First-principles data

With ωB97M-V//r2SCAN+rVV10, we obtain for the reaction O-[C3H9Si]* + Ru(dmpd)2 → O-Ru(dmpd)* + [C3H9Si]dmpd (Ru(dmpd)2 = bis(2,4-dimethylpentadienyl)ruthenium) at a full inhibitor layer of (dimethylamino)trimethylsilane (bound by SiMe3(NMe2) + H* → SiC3H9* + C2H7N; 0.7 per nm²) on methylated amorphous SiO$_2$ with 2.8 × 10¹⁴ Si-CH$_3$/cm² and 1.4 × 10¹⁴ OH/cm² (SiOCH model) (1.45 nm² periodic slab model) (remark: not checked against measurements; from a constrained structure, not a true saddle; one patch of a glass that a learned potential made; the slab may have a lower form) an apparent barrier (transition state vs. separated reactants) of 2.22 eV and an energy barrier with respect to the adsorbed state of 2.96 eV.
Calculations on the reaction SiH3Me → SiH2Me* + H* (SiH3Me = methylsilane) on amorphous Al$_2$O$_3$ with 7.2 OH/nm² (1.11 nm² periodic slab model) with rev-vdW-DF2//r2SCAN+rVV10 (remark: r2SCAN+rVV10 missed its lab check on barriers; one patch of a glass that a learned potential made; the slab has a lower form) yield an apparent barrier (transition state vs. separated reactants) of 0.54 eV.
Calculations on the reaction [C5HF6O2]* + HfCl4 → Cl* + [C5HF6O2]HfCl3 at a full inhibitor layer of hexafluoroacetylacetone (enol) (bound by Hhfac + NH2* → C5HO2F6* + NH3; 1.7 per nm²) on non-crystalline Si$_3$N$_4$ with 4.3 surface NH$_2$ and 4.3 surface NH per square nanometer (1.16 nm² periodic slab model) with r2SCAN+rVV10 (remark: not checked against measurements; its edge-sharing tetrahedra may be unusually reactive; one patch of a glass that a learned potential made; the slab has a lower form) yield an apparent barrier (transition state vs. separated reactants) of 0.88 eV, an energy barrier with respect to the adsorbed state of 1.77 eV, a final-state energy with products adsorbed, relative to reactants at infinite separation of -0.90 eV and a ΔE$_{rxn}$ (separated reactants → separated products) of -0.05 eV.
Calculations on the reaction [C6H5N]H* + Ru(EtCp)(NC4H4) → [C6H5N]Ru(NC4H4)* + EtCpH (Ru(EtCp)(NC4H4) = (ethylcyclopentadienyl)(pyrrolyl)ruthenium) at a full inhibitor layer of aniline (bound by aniline → C6H6N* + ½ H2; 1.9 per nm²) on clean ruthenium (0001) surface (1.57 nm² periodic slab model) with rev-vdW-DF2//r2SCAN+rVV10 (remark: not checked against measurements; a higher saddle may lie on the way; other bonds change too) yield an apparent barrier (transition state vs. separated reactants) of 0.28 eV and an energy barrier with respect to the adsorbed state of 1.82 eV.
With r2SCAN+rVV10, we obtain for the reaction Hf(OtBu)4 → Hf(OtBu)3* + OtBu* (Hf(OtBu)4 = tetrakis(tert-butoxo)hafnium) at a full inhibitor layer of pyridine (bound by pyridine → C5H4N* + ½ H2; 4.7 per nm²), less one molecule per cell, on clean copper (111) surface (1.48 nm² periodic slab model) (remark: not checked against measurements; a surface atom is drawn up, over an unknown barrier; from a constrained structure, not a true saddle) an apparent barrier (transition state vs. separated reactants) of 2.70 eV, an energy barrier with respect to the adsorbed state of 3.67 eV and an increase in TS energy caused by the inhibitor, relative to the uninhibited surface, each at its best site of 3.73 eV.
With r2SCAN+rVV10, we obtain for the reaction O-H* + Ru(tmm)(CO)3 → O-Ru(CO)3(tmm·H)* (Ru(tmm)(CO)3 = tricarbonyl(trimethylenemethane)ruthenium) at a full inhibitor layer of aniline (bound by aniline + OH* → C6H6N* + H2O; 4.2 per nm²) on amorphous HfO$_2$ with 6.7 OH/nm² (1.19 nm² periodic slab model) (remark: not checked against measurements; from a constrained structure, not a true saddle; one patch of a glass that a learned potential made) an apparent barrier (transition state vs. separated reactants) of 4.08 eV, an energy barrier with respect to the adsorbed state of 4.57 eV and an increase in TS energy caused by the inhibitor, relative to the uninhibited surface, each at its best site of 3.79 eV.
With rev-vdW-DF2//r2SCAN+rVV10, we obtain for the reaction TaCl5 → TaCl4* + Cl* at a full inhibitor layer of (dimethylamino)trimethylsilane (bound by SiMe3(NMe2) → SiC5H14N* + ½ H2; 2.0 per nm²) on clean tungsten (110) surface (1.48 nm² periodic slab model) (remark: not checked against measurements; the inhibitors move aside, over an unknown barrier; the top may be a constrained point on the way into the layer) an apparent barrier (transition state vs. separated reactants) of -0.38 eV.